We ran PBE on rock-salt titanium(III) nitride (Fm3̄m) (-1% uniaxial strain along [001]) (remark: doubtful: it includes the strain energy of another functional's geometry) and found that its E_strained − E_unstrained is 5.280 meV/atom.

We ran CHGNet 0.3.0 (machine-learned potential) on ordered LiZnP₀.₅As₀.₅ (R3m) (+3.6% biaxial strain in the (0001) plane, other dimensions held) and found that its E_strained − E_unstrained is 13.11 meV/atom and its average in-plane normal stress (+ tensile, − compressive) is 2.952 GPa.

When SnGeO4 (Cmmm) (+1.5% uniaxial strain along [010], other dimensions held) is calculated with PET-MAD-S 1.6 (machine-learned potential), the E_strained − E_unstrained is 3.308 meV/atom and the uniaxial tensile stress (negative in compression) is 6.476 GPa.

We ran PBEsol on Hf₂ZrNbO₈ (Pmm2) (+1.2% uniaxial strain along [001]) and found that its E_strained − E_unstrained is 1.230 meV/atom and its uniaxial tensile stress (negative in compression) is 3.445 GPa.

We ran MACE-MPA-0 (machine-learned potential) on CuCo₃ (P6̄m2) (+2.25% shear strain between [1-100] and [0001]) and found that its E_strained − E_unstrained is 1.065 meV/atom and its τ is 1.346 GPa.

We ran PBEsol on ordered Ge₁.₅Si₁.₅N₄ (Imm2) (+3% biaxial strain in the (001) plane) and found that its E_strained − E_unstrained is 22.59 meV/atom and its average in-plane normal stress (+ tensile, − compressive) is 12.76 GPa.

When InGa₃Al₂P₆ (Cm) (+1.6% biaxial strain in the (100) plane) is calculated with PET-OMAD-S (machine-learned potential), the E_strained − E_unstrained is 5.606 meV/atom and the average in-plane normal stress (+ tensile, − compressive) is 2.566 GPa.

When ordered Hf₀.₅Ti₀.₅O₂ (C2/m) (+0.8% biaxial strain in the (001) plane) is calculated with PET-OMAD-S (machine-learned potential), the E_strained − E_unstrained is 1.406 meV/atom and the average in-plane normal stress (+ tensile, − compressive) is 2.268 GPa.

We ran MACE-MPA-0 (machine-learned potential) on CuZn₂GaSe₄ (R3m) (+1% biaxial strain in the (0001) plane) and found that its E_strained − E_unstrained is 1.469 meV/atom and its average in-plane normal stress (+ tensile, − compressive) is 0.977 GPa.

We ran PET-OMat-S (machine-learned potential) on PtNi₃AuZn₃ (P4̄m2) (-1.6% biaxial strain in the (100) plane) and found that its E_strained − E_unstrained is 3.585 meV/atom and its average in-plane normal stress (+ tensile, − compressive) is -2.768 GPa.

We ran PET-OMAD-S+D3(BJ) (machine-learned potential) on In3GaSe2S2 (P3m1) (-3% biaxial strain in the (0001) plane) and found that its E_strained − E_unstrained is 14.38 meV/atom and its average in-plane normal stress (+ tensile, − compressive) is -3.242 GPa.

We ran PBEsol on ScCdInO₄ (R3m) (-2% biaxial strain in the (11-20) plane) and found that its E_strained − E_unstrained is 5.743 meV/atom and its average in-plane normal stress (+ tensile, − compressive) is -3.172 GPa.

When ordered Sn₀.₅Ge₀.₅Te (P4/mmm) (+2% biaxial strain in the (001) plane) is calculated with AM05, the E_strained − E_unstrained is 9.790 meV/atom and the average in-plane normal stress (+ tensile, − compressive) is 2.587 GPa.

We ran r2SCAN on HgZnS2 (P63mc) (+2.4% uniaxial strain along [11-20]) and found that its E_strained − E_unstrained is 2.292 meV/atom and its uniaxial tensile stress (negative in compression) is 1.349 GPa.

We ran LDA on ordered GeSe₀.₅Te₀.₅ (Cm) (+2% biaxial strain in the (010) plane, other dimensions held) and found that its E_strained − E_unstrained is 6.290 meV/atom and its average in-plane normal stress (+ tensile, − compressive) is 1.992 GPa.

When ordered Sc₀.₅In₀.₅N (P4/mmm) (+1% uniaxial strain along [001]) is calculated with PET-MAD-S 1.6 (machine-learned potential), the E_strained − E_unstrained is 0.929 meV/atom and the uniaxial tensile stress (negative in compression) is 2.438 GPa.

When MgInAlO₄ (R3m) (+2.4% uniaxial strain along [0001]) is calculated with SevenNet-l3i5 (machine-learned potential), the E_strained − E_unstrained is 3.738 meV/atom and the uniaxial tensile stress (negative in compression) is 4.366 GPa.

We ran PET-OMAD-S (machine-learned potential) on In4AlGaAs4Sb2 (P3m1) (-1.6% uniaxial strain along [1-100]) and found that its E_strained − E_unstrained is 1.602 meV/atom and its uniaxial tensile stress (negative in compression) is -1.115 GPa.

When ordered In₁.₅Al₀.₅O₃ (R3) (-1.2% biaxial strain in the (10-10) plane) is calculated with MACE-MPA-0 (machine-learned potential), the E_strained − E_unstrained is 2.905 meV/atom and the average in-plane normal stress (+ tensile, − compressive) is -3.288 GPa.

We ran LDA on ordered Si₀.₁₂₅Ge₀.₈₇₅ (P3m1) (-1.5% uniaxial strain along [0001]) and found that its E_strained − E_unstrained is 2.465 meV/atom and its uniaxial tensile stress (negative in compression) is -2.369 GPa.

We ran TPSS on a sheet of ScSbSe2Te (+1% biaxial strain in its plane) and found that its E_strained − E_unstrained is 1.184 meV/atom and its avg. in-plane σ_2D (tension > 0) is 0.837 N/m.

We ran PET-OMat-S (machine-learned potential) on WFeCu₂Sb₂ (P4mm) (+3% uniaxial strain along [110]) and found that its E_strained − E_unstrained is 6.741 meV/atom and its uniaxial tensile stress (negative in compression) is 4.274 GPa.

We ran PET-MAD-S 1.6+D3(BJ) (machine-learned potential) on elemental selenium (P3₁21) (+1% biaxial strain in the (0001) plane) (remark: doubtful: it relaxed to a cell whose proportions differ from the given one's by over 8%) and found that its E_strained − E_unstrained is 0.283 meV/atom and its average in-plane normal stress (+ tensile, − compressive) is 0.157 GPa.

We ran PBE on Mg4SiGe (P4/mmm) (+3% uniaxial strain along [100]) and found that its E_strained − E_unstrained is 5.782 meV/atom and its uniaxial tensile stress (negative in compression) is 2.723 GPa.